DFT results

LuCoSi (201) surface (Pnma) by DFT (r2SCAN) => surface energy per unit area 1.8 J/m²
Nb2MoO8 (100) surface (P1) by DFT (r2SCAN) => surface energy per unit area 0.7 J/m²
Y3O3ClF2 (0001) surface (P-3m1) by r2SCAN+rVV10 => surface energy per unit area 0.2 J/m²
Bi12PdTa2WO28 (011) surface (P1) by DFT (r2SCAN) (remark: may be polar) => surface energy per unit area 0.6 J/m²
WFeIr2 (010) surface (Cmcm) by DFT (r2SCAN) => surface energy per unit area 2.4 J/m²
Sr3CuO2(O2)2 (P21/c), (012) surface by r2SCAN+U+rVV10 => surface energy per unit area 0.9 J/m²
Mg2Zr3N5 (100) surface (Cmmm) by DFT (r2SCAN) => surface energy per unit area 1.4 J/m²
PbSn2I6 (11-23) surface (P-31m) by DFT (r2SCAN) => surface energy per unit area 0.1 J/m²
BaAl2Te4 (010) surface (P2/m) by r2SCAN+rVV10 => surface energy per unit area 0.5 J/m²
Mg2TaB4 (0001) surface (R-3m) by DFT (r2SCAN) => surface energy per unit area 1.0 J/m²
Na14Tl (201) surface (P42/mnm) by DFT (r2SCAN) => surface energy per unit area 0.2 J/m²
V5Mn4Fe2 (I4/mmm), (100) surface by DFT (r2SCAN) => surface energy per unit area 2.4 J/m²
LaCo2Al9 (21-30) surface (P6/mmm), NM calculation by DFT (r2SCAN) => surface energy per unit area 1.5 J/m²
Sc5O7 (20-3) surface (C2/m) by DFT (r2SCAN) => surface energy per unit area 1.3 J/m²
orthorhombic CsPbBr3 (Pnma), (010) surface by r2SCAN+rVV10 => surface energy per unit area 0.2 J/m²
LiCuZnSiS4 (Pc), (230) surface by DFT (r2SCAN) (remark: perhaps lowered by a distortion) => surface energy per unit area 0.4 J/m²
LuZr2Pt3Sn2Bi (031) surface (Imm2) by DFT (r2SCAN) (remark: may be polar) => surface energy per unit area 1.6 J/m²
Sn3GeO8 (221) surface (C2/c) by DFT (r2SCAN) => surface energy per unit area 1.5 J/m²
Y3Sc7O14 (100) surface (Amm2) by DFT (r2SCAN) => surface energy per unit area 1.3 J/m²
Ti2Pt2PbSn (103) surface (P-4m2) by r2SCAN+rVV10 (remark: may be polar) => surface energy per unit area 2.0 J/m²
CaFe4Pt2 (211) surface (P42/mnm) by DFT (r2SCAN) => surface energy per unit area 1.6 J/m²
Bi2OF4 (010) surface (C2/c) by r2SCAN+rVV10 => surface energy per unit area 0.5 J/m²
TiGeSi (010) surface (Fdd2) by DFT (r2SCAN) => surface energy per unit area 1.8 J/m²
Sc2ON (101) surface (I41/amd) by DFT (PBEsol) => surface energy per unit area 1.8 J/m²